DFT results

When Fe<sub>2</sub>BeO<sub>4</sub> (space group Pnma, No. 62) is calculated with PBE+U, the maximum atom-resolved spin moment is 4.290 μB.